Computed values

| Compound | Space group | Case | Theory | Surface energy [J/m²] |
|---|---|---|---|---|
| MnFe₂O₄ (manganese iron oxide) | No. 74 | (001)-oriented surface | r2SCAN+U | 1.0 |
| Nb-W-Mn compound Nb₃W₃Mn₇ | No. 160 | (10-14)-oriented surface | r²SCAN | 2.9 |
| NaSrP | P-62m | (10-11) surface | r²SCAN | 0.7 |
| ordered MoFeGe₀.₂₅Si₀.₇₅ | No. 31 | (001)-oriented surface | r²SCAN | 2.6 |